Relaxed structures from a DFT study of interstitial Cu at the Al core of the 30° Shockley partial in AlSb (F-43m)

They can include metastable forms and reference structures, such as a clean host or a free molecule. Learned potentials proposed many of the starting structures, and made any amorphous part.

The defect in the perfect supercell (Al288CuSb288, net moment 1 μB), relaxed in r2SCAN:
577
Lattice="22.7057 -21.4071 0 22.7057 21.4071 0 0 0 17.4789" pbc="T T T"
Sb 22.709 -18.729 0.002
Al 25.232 -17.837 0.002
Sb 17.662 -15.161 0.003
Sb 25.233 -15.161 0.002
Al 20.184 -14.269 0.003
Al 27.756 -14.269 0.003
Sb 12.617 -11.593 0.002
Sb 20.182 -11.594 0.004
Sb 27.746 -11.593 0.007
Al 15.139 -10.701 0.002
Al 22.704 -10.701 0.005
Al 30.264 -10.697 0.025
Sb 15.14 -8.025 0.002
Sb 22.704 -8.025 0.005
Sb 30.274 -8.023 0.006
Al 10.094 -7.133 0.002
Al 17.663 -7.133 0.003
Al 25.225 -7.132 0.008
Al 32.792 -7.121 0.025
Sb 10.095 -4.457 0.002
Sb 17.663 -4.457 0.003
Sb 25.23 -4.456 0.005
Sb 40.369 -4.458 0.002
Sb 32.797 -4.449 0.007
Al 5.049 -3.565 0.002
Al 12.617 -3.566 0.002
Al 20.185 -3.565 0.003
Al 27.751 -3.559 0.008
Al 35.323 -3.567 0.003
Sb 5.049 -0.889 0.002
Sb 12.618 -0.891 0.002
Sb 20.186 -0.889 0.003
Sb 27.752 -0.885 0.005
Sb 35.323 -0.89 0.002
Sb 42.892 -0.889 0.002
Al 0.003 0.003 0.002
Al 7.572 0.002 0.002
Al 15.141 0 0.004
Al 22.708 0.003 0.003
Al 30.275 0.008 0.005
Al 37.846 0.003 0.002
Sb 7.572 2.679 0.002
Sb 15.142 2.675 0.006
Sb 22.708 2.679 0.003
Sb 30.276 2.682 0.004
Sb 37.845 2.678 0.002
Al 10.097 3.567 0.002
Al 17.664 3.57 0.004
Al 25.231 3.571 0.003
Al 32.8 3.572 0.003
Al 40.368 3.57 0.002
Sb 10.099 6.244 0.001
Sb 17.664 6.245 0.004
Sb 25.231 6.247 0.003
Sb 32.8 6.247 0.003
Al 12.622 7.136 0.008
Al 20.187 7.138 0.004
Al 27.754 7.14 0.003
Al 35.322 7.139 0.002
Sb 12.62 9.812 0.025
Sb 20.189 9.814 0.006
Sb 27.754 9.815 0.003
Al 15.144 10.703 0.008
Al 22.711 10.706 0.004
Al 30.277 10.707 0.002
Sb 15.143 13.379 0.001
Sb 22.71 13.382 0.002
Sb 30.278 13.382 0.002
Al 17.667 14.273 0.002
Al 25.232 14.275 0.002
Sb 25.232 16.95 0.002
Al 20.186 17.842 0.002
Al 21.447 -17.837 2.187
Sb 21.447 -15.161 2.187
Sb 29.016 -15.161 2.187
Al 16.401 -14.269 2.187
Al 23.97 -14.269 2.187
Sb 16.399 -11.594 2.188
Sb 23.965 -11.594 2.189
Sb 31.54 -11.593 2.194
Al 11.355 -10.701 2.187
Al 18.921 -10.701 2.188
Al 26.487 -10.7 2.193
Sb 11.356 -8.025 2.187
Sb 18.922 -8.026 2.188
Sb 26.49 -8.025 2.189
Sb 34.062 -8.026 2.194
Al 13.879 -7.134 2.187
Al 21.444 -7.133 2.189
Al 29.012 -7.13 2.191
Al 36.585 -7.132 2.185
Sb 6.31 -4.457 2.187
Sb 13.879 -4.458 2.187
Sb 21.446 -4.457 2.188
Sb 29.014 -4.455 2.189
Sb 36.584 -4.457 2.187
Al 8.833 -3.565 2.187
Al 16.402 -3.566 2.188
Al 23.968 -3.564 2.189
Al 31.536 -3.559 2.193
Al 39.108 -3.565 2.187
Sb 1.265 -0.889 2.187
Sb 8.833 -0.89 2.187
Sb 16.402 -0.89 2.189
Sb 23.969 -0.888 2.188
Sb 31.537 -0.885 2.19
Sb 39.107 -0.89 2.187
Al 3.788 0.003 2.187
Al 11.357 0.001 2.187
Al 18.924 0.002 2.188
Al 26.491 0.006 2.189
Al 34.061 0.003 2.187
Al 41.63 0.002 2.187
Sb 3.788 2.678 2.187
Sb 11.357 2.676 2.187
Sb 18.925 2.678 2.189
Sb 26.492 2.681 2.188
Sb 34.061 2.679 2.187
Sb 41.63 2.678 2.187
Al 6.311 3.57 2.187
Al 13.88 3.569 2.19
Al 21.447 3.571 2.188
Al 29.014 3.574 2.188
Al 36.584 3.571 2.187
Sb 13.88 6.244 2.192
Sb 21.448 6.246 2.189
Sb 29.015 6.249 2.188
Sb 36.584 6.246 2.187
Al 8.832 7.137 2.185
Al 16.403 7.137 2.189
Al 23.97 7.139 2.188
Al 31.538 7.139 2.187
Sb 16.404 9.813 2.192
Sb 23.971 9.815 2.189
Sb 31.538 9.815 2.187
Al 11.356 10.706 2.206
Al 18.926 10.706 2.19
Al 26.493 10.707 2.188
Sb 18.927 13.382 2.187
Sb 26.494 13.383 2.187
Al 21.449 14.274 2.187
Al 29.016 14.274 2.187
Sb 21.448 16.95 2.187
Al 23.97 17.842 2.187
Sb 22.709 -18.729 4.372
Al 25.231 -17.837 4.372
Sb 17.662 -15.161 4.372
Sb 25.231 -15.161 4.372
Al 20.185 -14.269 4.372
Al 27.754 -14.269 4.372
Sb 12.616 -11.593 4.372
Sb 20.182 -11.593 4.372
Sb 27.753 -11.593 4.374
Al 15.138 -10.701 4.372
Al 22.704 -10.701 4.373
Al 30.277 -10.701 4.375
Sb 15.139 -8.026 4.372
Sb 22.707 -8.025 4.373
Sb 30.277 -8.025 4.371
Al 10.095 -7.133 4.372
Al 17.661 -7.134 4.373
Al 25.229 -7.132 4.374
Al 32.8 -7.133 4.375
Sb 10.095 -4.457 4.372
Sb 17.663 -4.458 4.373
Sb 25.23 -4.456 4.374
Sb 32.799 -4.456 4.374
Sb 40.369 -4.457 4.372
Al 5.049 -3.565 4.372
Al 12.618 -3.567 4.372
Al 20.185 -3.565 4.373
Al 27.752 -3.564 4.374
Al 35.322 -3.565 4.372
Sb 5.049 -0.889 4.372
Sb 12.619 -0.892 4.372
Sb 20.186 -0.89 4.373
Sb 27.753 -0.888 4.373
Sb 35.323 -0.889 4.372
Sb 42.892 -0.889 4.372
Al 0.003 0.003 4.372
Al 7.572 0.002 4.372
Al 15.141 0.003 4.374
Al 22.708 0.003 4.373
Al 30.275 0.007 4.373
Al 37.846 0.003 4.372
Sb 7.572 2.678 4.372
Sb 15.14 2.679 4.376
Sb 22.709 2.679 4.373
Sb 30.276 2.682 4.373
Sb 37.845 2.678 4.372
Al 10.095 3.569 4.371
Al 17.663 3.57 4.374
Al 25.231 3.572 4.373
Al 32.8 3.571 4.372
Al 40.368 3.57 4.372
Sb 10.096 6.245 4.369
Sb 17.663 6.246 4.374
Sb 25.232 6.248 4.373
Sb 32.8 6.247 4.372
Al 12.619 7.139 4.376
Al 20.186 7.138 4.373
Al 27.754 7.14 4.373
Al 35.322 7.139 4.372
Sb 12.617 9.814 4.389
Sb 20.185 9.814 4.376
Sb 27.755 9.816 4.372
Al 15.14 10.705 4.376
Al 22.708 10.706 4.374
Al 30.278 10.707 4.372
Sb 15.142 13.381 4.369
Sb 22.711 13.382 4.371
Sb 30.278 13.382 4.372
Al 17.664 14.274 4.371
Al 25.233 14.274 4.372
Sb 25.232 16.95 4.372
Al 20.186 17.842 4.372
Al 21.447 -17.837 6.557
Sb 21.446 -15.161 6.557
Sb 29.016 -15.161 6.556
Al 16.401 -14.269 6.557
Al 23.969 -14.269 6.557
Sb 16.399 -11.593 6.557
Sb 23.965 -11.593 6.556
Sb 31.544 -11.595 6.551
Al 11.355 -10.701 6.557
Al 18.922 -10.701 6.557
Al 26.487 -10.701 6.557
Sb 11.355 -8.025 6.557
Sb 18.923 -8.026 6.557
Sb 26.492 -8.025 6.558
Sb 34.066 -8.029 6.551
Al 13.878 -7.134 6.557
Al 21.445 -7.133 6.558
Al 29.014 -7.132 6.554
Al 36.587 -7.133 6.554
Sb 6.311 -4.457 6.557
Sb 13.879 -4.458 6.557
Sb 21.447 -4.457 6.558
Sb 29.015 -4.456 6.558
Sb 36.585 -4.457 6.556
Al 8.833 -3.565 6.557
Al 16.402 -3.567 6.557
Al 23.969 -3.565 6.559
Al 31.536 -3.559 6.557
Al 39.108 -3.565 6.557
Sb 1.265 -0.889 6.557
Sb 8.834 -0.89 6.557
Sb 16.402 -0.892 6.557
Sb 23.97 -0.889 6.558
Sb 31.537 -0.885 6.557
Sb 39.107 -0.889 6.557
Al 3.787 0.002 6.557
Al 11.357 0 6.556
Al 18.924 0.002 6.558
Al 26.492 0.005 6.558
Al 34.061 0.004 6.557
Al 41.63 0.003 6.557
Sb 3.787 2.678 6.557
Sb 11.358 2.675 6.554
Sb 18.925 2.678 6.558
Sb 26.492 2.68 6.558
Sb 34.061 2.68 6.557
Sb 41.63 2.678 6.557
Al 6.31 3.57 6.557
Al 13.878 3.575 6.56
Al 21.448 3.57 6.558
Al 29.015 3.573 6.558
Al 36.584 3.571 6.557
Sb 21.448 6.246 6.557
Sb 29.015 6.249 6.557
Sb 36.584 6.247 6.557
Sb 13.876 6.251 6.564
Al 8.834 7.136 6.554
Al 16.4 7.14 6.558
Al 23.971 7.139 6.558
Al 31.538 7.139 6.557
Sb 16.396 9.815 6.564
Sb 23.972 9.814 6.557
Sb 31.538 9.815 6.557
Al 11.364 10.7 6.582
Al 18.92 10.706 6.56
Al 26.494 10.707 6.557
Sb 18.928 13.382 6.554
Sb 26.494 13.383 6.557
Al 21.45 14.274 6.555
Al 29.017 14.274 6.557
Sb 21.448 16.95 6.557
Al 23.97 17.842 6.557
Sb 22.708 -18.729 8.741
Al 25.231 -17.838 8.741
Sb 17.662 -15.161 8.742
Sb 25.23 -15.162 8.741
Al 20.185 -14.269 8.742
Al 27.753 -14.27 8.741
Sb 12.616 -11.593 8.742
Sb 20.183 -11.593 8.742
Sb 27.746 -11.594 8.741
Al 15.139 -10.701 8.742
Al 22.705 -10.701 8.742
Al 30.269 -10.711 8.725
Sb 15.14 -8.025 8.742
Sb 22.706 -8.025 8.742
Sb 30.288 -8.032 8.729
Al 10.094 -7.133 8.742
Al 17.663 -7.133 8.742
Al 25.229 -7.134 8.741
Al 32.806 -7.122 8.725
Sb 10.094 -4.458 8.742
Sb 17.663 -4.458 8.743
Sb 25.232 -4.457 8.743
Sb 40.369 -4.457 8.742
Sb 32.798 -4.449 8.741
Al 5.049 -3.565 8.742
Al 12.618 -3.567 8.742
Al 20.185 -3.565 8.743
Al 27.754 -3.562 8.741
Al 35.324 -3.563 8.741
Sb 5.049 -0.89 8.741
Sb 12.618 -0.891 8.741
Sb 20.186 -0.89 8.743
Sb 27.753 -0.887 8.742
Sb 35.323 -0.887 8.741
Sb 42.892 -0.889 8.741
Al 0.003 0.002 8.741
Al 7.572 0.002 8.741
Al 15.141 0 8.741
Al 22.708 0.003 8.743
Al 30.276 0.006 8.742
Al 37.846 0.004 8.741
Sb 7.572 2.678 8.742
Sb 15.142 2.675 8.74
Sb 22.709 2.679 8.743
Sb 30.276 2.681 8.742
Sb 37.846 2.679 8.742
Al 10.097 3.566 8.738
Al 17.664 3.57 8.742
Al 25.231 3.571 8.743
Al 32.8 3.572 8.742
Al 40.368 3.571 8.742
Sb 10.101 6.24 8.733
Sb 17.665 6.245 8.741
Sb 25.232 6.247 8.743
Sb 32.8 6.247 8.742
Al 20.187 7.138 8.742
Al 27.754 7.14 8.742
Al 35.323 7.139 8.742
Al 12.616 7.159 8.746
Sb 20.189 9.813 8.74
Sb 27.754 9.815 8.742
Al 15.12 10.7 8.746
Al 22.711 10.706 8.741
Al 30.277 10.707 8.742
Sb 15.148 13.378 8.733
Sb 22.71 13.382 8.741
Sb 30.277 13.382 8.742
Al 17.668 14.273 8.738
Al 25.233 14.274 8.741
Sb 25.232 16.95 8.741
Al 20.186 17.842 8.741
Sb 12.589 9.834 8.798
Al 21.447 -17.837 10.926
Sb 21.446 -15.161 10.926
Sb 29.009 -15.167 10.927
Al 16.401 -14.269 10.927
Al 23.969 -14.27 10.926
Sb 16.4 -11.593 10.927
Sb 23.966 -11.594 10.926
Sb 31.518 -11.615 10.906
Al 11.355 -10.701 10.927
Al 18.923 -10.701 10.927
Al 26.487 -10.704 10.927
Sb 11.356 -8.025 10.927
Sb 18.924 -8.025 10.927
Sb 26.491 -8.028 10.926
Sb 34.075 -7.998 10.906
Al 13.879 -7.134 10.927
Al 21.447 -7.133 10.927
Al 29.009 -7.128 10.891
Al 36.599 -7.122 10.91
Sb 6.31 -4.457 10.926
Sb 13.879 -4.458 10.927
Sb 21.447 -4.457 10.928
Sb 29.018 -4.455 10.926
Sb 36.587 -4.449 10.927
Al 8.833 -3.566 10.927
Al 16.401 -3.566 10.927
Al 23.97 -3.565 10.927
Al 31.539 -3.559 10.927
Al 39.11 -3.561 10.926
Sb 1.264 -0.89 10.926
Sb 8.833 -0.89 10.926
Sb 16.402 -0.89 10.927
Sb 23.97 -0.889 10.928
Sb 31.538 -0.885 10.927
Sb 39.109 -0.886 10.926
Al 3.786 0 10.926
Al 11.357 0 10.926
Al 18.924 0.003 10.928
Al 26.492 0.004 10.928
Al 34.062 0.005 10.926
Al 41.631 0.004 10.926
Sb 3.785 2.675 10.926
Sb 11.358 2.675 10.924
Sb 18.924 2.678 10.927
Sb 26.493 2.679 10.928
Sb 34.061 2.68 10.927
Sb 41.63 2.68 10.926
Al 6.307 3.566 10.927
Al 13.881 3.566 10.924
Al 21.447 3.571 10.928
Al 29.015 3.572 10.927
Al 36.584 3.571 10.927
Sb 13.883 6.24 10.918
Sb 21.447 6.246 10.927
Sb 29.015 6.248 10.927
Sb 36.584 6.247 10.927
Al 8.828 7.12 10.91
Al 16.404 7.137 10.926
Al 23.97 7.139 10.927
Al 31.538 7.139 10.927
Sb 16.409 9.812 10.918
Sb 23.97 9.815 10.927
Sb 31.538 9.815 10.927
Al 18.929 10.705 10.924
Al 26.493 10.707 10.927
Sb 18.928 13.381 10.924
Sb 26.493 13.382 10.927
Al 21.45 14.274 10.926
Al 29.016 14.274 10.927
Sb 21.448 16.95 10.926
Al 23.97 17.841 10.926
Al 34.011 -10.665 11.018
Sb 22.707 -18.73 13.111
Al 25.23 -17.839 13.111
Sb 17.663 -15.16 13.111
Sb 25.228 -15.163 13.111
Al 20.186 -14.269 13.111
Al 27.749 -14.271 13.11
Sb 12.617 -11.593 13.112
Sb 20.184 -11.593 13.112
Sb 27.737 -11.595 13.119
Al 15.139 -10.701 13.112
Al 22.707 -10.701 13.112
Al 30.271 -10.719 13.086
Sb 15.14 -8.025 13.112
Sb 22.71 -8.025 13.111
Sb 30.244 -8.002 13.113
Al 10.094 -7.133 13.111
Al 17.662 -7.133 13.112
Al 25.233 -7.132 13.112
Al 32.815 -7.121 13.086
Sb 10.095 -4.457 13.111
Sb 17.663 -4.458 13.112
Sb 25.231 -4.457 13.112
Sb 40.37 -4.457 13.111
Sb 32.796 -4.44 13.119
Al 5.049 -3.566 13.111
Al 12.617 -3.566 13.112
Al 20.186 -3.565 13.112
Al 27.753 -3.566 13.112
Al 35.323 -3.559 13.11
Sb 5.049 -0.89 13.111
Sb 12.618 -0.891 13.111
Sb 20.186 -0.89 13.112
Sb 27.754 -0.89 13.112
Sb 35.324 -0.885 13.111
Sb 42.891 -0.89 13.111
Al 0.003 0.002 13.111
Al 7.572 0.001 13.111
Al 15.141 0.002 13.112
Al 22.708 0.003 13.112
Al 30.276 0.005 13.112
Al 37.847 0.005 13.111
Sb 7.572 2.677 13.111
Sb 15.14 2.678 13.112
Sb 22.709 2.679 13.112
Sb 30.276 2.68 13.112
Sb 37.846 2.681 13.111
Al 10.097 3.565 13.108
Al 17.663 3.57 13.112
Al 25.231 3.571 13.112
Al 32.8 3.571 13.112
Al 40.369 3.572 13.111
Sb 10.104 6.241 13.094
Sb 17.664 6.246 13.112
Sb 25.231 6.247 13.112
Sb 32.8 6.247 13.112
Al 12.634 7.12 13.11
Al 20.186 7.138 13.112
Al 27.754 7.139 13.112
Al 35.322 7.139 13.112
Sb 12.648 9.793 13.121
Sb 20.186 9.814 13.112
Sb 27.754 9.815 13.112
Al 15.162 10.696 13.109
Al 22.709 10.706 13.112
Al 30.277 10.707 13.112
Sb 15.148 13.374 13.095
Sb 22.71 13.382 13.111
Sb 30.277 13.382 13.111
Al 17.669 14.274 13.108
Al 25.232 14.274 13.111
Sb 25.232 16.95 13.111
Al 20.186 17.842 13.111
Cu 32.468 -9.574 13.689
Al 21.447 -17.837 15.296
Sb 21.446 -15.161 15.297
Sb 29.014 -15.162 15.293
Al 16.401 -14.269 15.296
Al 23.969 -14.27 15.297
Sb 16.401 -11.593 15.296
Sb 23.963 -11.594 15.299
Sb 31.522 -11.616 15.325
Al 11.355 -10.701 15.296
Al 18.923 -10.701 15.297
Al 26.482 -10.7 15.304
Sb 11.356 -8.025 15.296
Sb 18.924 -8.025 15.296
Sb 26.484 -8.025 15.302
Sb 34.078 -8.002 15.325
Al 13.879 -7.134 15.296
Al 21.447 -7.133 15.296
Al 28.999 -7.121 15.315
Al 36.62 -7.129 15.282
Sb 6.31 -4.457 15.296
Sb 13.879 -4.458 15.296
Sb 21.447 -4.457 15.297
Sb 36.585 -4.455 15.293
Sb 29.013 -4.449 15.302
Al 8.833 -3.566 15.296
Al 16.401 -3.566 15.297
Al 23.969 -3.565 15.298
Al 31.534 -3.555 15.304
Al 39.109 -3.564 15.295
Sb 1.264 -0.89 15.296
Sb 8.833 -0.89 15.296
Sb 16.402 -0.89 15.297
Sb 23.97 -0.889 15.297
Sb 31.537 -0.882 15.299
Sb 39.108 -0.888 15.296
Al 3.787 0.001 15.296
Al 11.356 0.001 15.296
Al 18.924 0.002 15.297
Al 26.492 0.003 15.296
Al 34.062 0.005 15.297
Al 41.631 0.003 15.296
Sb 3.786 2.677 15.296
Sb 11.357 2.677 15.295
Sb 18.924 2.678 15.297
Sb 26.492 2.679 15.297
Sb 34.061 2.68 15.297
Sb 41.63 2.679 15.296
Al 6.309 3.568 15.295
Al 13.881 3.566 15.3
Al 21.447 3.571 15.297
Al 29.015 3.572 15.297
Al 36.584 3.571 15.296
Sb 13.882 6.24 15.303
Sb 21.448 6.246 15.297
Sb 29.015 6.248 15.297
Sb 36.584 6.247 15.296
Al 8.841 7.103 15.282
Al 16.404 7.137 15.298
Al 23.97 7.139 15.297
Al 31.538 7.139 15.296
Sb 16.408 9.813 15.303
Sb 23.971 9.815 15.297
Sb 31.538 9.815 15.296
Al 11.382 10.688 15.292
Al 18.929 10.706 15.3
Al 26.493 10.707 15.296
Sb 18.926 13.382 15.295
Sb 26.493 13.383 15.296
Al 21.449 14.274 15.296
Al 29.016 14.274 15.296
Sb 21.448 16.95 15.296
Al 23.97 17.842 15.296
